Computed values

## pyrochlore Lu2Zr2O7 (Fd-3m, no. 227)
r²SCAN+rVV10 results
formation energy from the elements: -3.77 eV per atom